DFT results

α-cristobalite SiO<sub>2</sub>(101) with a single-silanol density of 4.9 nm⁻², reaction O-B(NMe2)2* + H2O → O-B(NMe2)(OH)* + HNMe2 (co-reactant's ligand exchange; following O-H* + B(NMe2)3 → O-B(NMe2)2* + HNMe2; the grafted B is bonded to one O of the surface), A<sub>cell</sub> = 1.63 nm²
functional: rev-vdW-DF2//r2SCAN+rVV10
remark: r2SCAN+rVV10 missed its lab check on barriers; a lower path may exist
activation barrier (from the adsorbed state): 0.80 eV
transition-state energy (relative to the separated reactants): 0.06 eV
reverse barrier (from the adsorbed products): 0.92 eV

OH/NH-terminated β-Si<sub>3</sub>N<sub>4</sub>(0001) (6.0 OH/nm², 6.0 NH/nm²), etch step (*N)2(*NH)Si(OH) + HF(g) + NH3(g) → (*N)(*NH)SiF(OH) + *NH + NH3(g) (HF breaking the Si-N back bond (to *N), with NH3 as the proton's relay), A<sub>cell</sub> = 1.50 nm²
functional: HSE06-D3(BJ)//r2SCAN+rVV10
remark: r2SCAN+rVV10 missed its lab check on barriers; a higher saddle may lie on the way; a proton is already shared or passed in the adsorbed state; the saddle covers only a later part of the step; the surface is metastable, as it has a lower form
activation barrier (from the adsorbed state): 1.57 eV
overall barrier (largest rise from any state to a later one, desorption included): 1.57 eV

(111) surface of germanium with every outermost atom terminated by a single hydrogen atom, etch step (*Ge)3Ge(OH) + H2O(g) + NH3(g) → (*Ge)2Ge(OH)2 + *GeH + NH3(g) (H2O breaking the Ge-Ge back bond, with NH3 as the proton's relay), A<sub>cell</sub> = 1.25 nm²
functional: rev-vdW-DF2//r2SCAN+rVV10
remark: r2SCAN+rVV10 missed its lab check on barriers
activation barrier (from the adsorbed state): 2.40 eV
transition-state energy (relative to the separated reactants): 1.53 eV
reverse barrier (from the adsorbed products): 0.99 eV

amorphous TiO<sub>2</sub> network, reaction Ti-O + CH3OH → Ti-OCH3 + H-O of one molecule with one Ti-O bond, scission of a representative 1.95 Å bond, with 6 O around the attacked titanium and 3 Ti around the leaving oxygen, whose other bonds lie 107° and 135° from it
functional: rev-vdW-DF2 on r2SCAN+rVV10 geometries
remark: barely checked against measurements; a learned potential made the glass; other bonds change too; probably about 0.2 eV too low, to judge by coupled cluster on molecules; the search is unsure in glasses with a metal; includes the molecule's move from another atom, where it may react more easily; the attacked bond doesn't fully break; a higher saddle may lie on the way
activation barrier (from the molecule's lowest state beside the bond): 0.88 eV

mono-F-terminated Si(110), one F per top-layer Si, etch step (*Si)SiF3 + Br(g) → *Si• + SiBrF3(g) (Br• breaking the last Si-Si back bond; once the site has reacted with 2 F2), 1.25 nm² slab cell
functional: HSE06-D3(BJ)//r2SCAN+rVV10 with a ωB97M-V cluster correction
remark: r2SCAN+rVV10 missed its lab check on barriers; a lower path may exist; semilocal DFT tends to lower or remove radicals' barriers
activation barrier (from the adsorbed state): 0.74 eV
overall barrier (largest rise from any state to a later one, desorption included): 0.74 eV